DFT results

compound & space group & method & density [g/cm³] & energy above competing phases [meV/atom] & cohesive energy [eV/atom] & experimental value \\
\hline
uranyl dichloride (UO2Cl2) & Pnma, #62 & r2SCAN+rVV10 & 5.47 & -82 & 5.51 & density 5.28 g/cm³ \\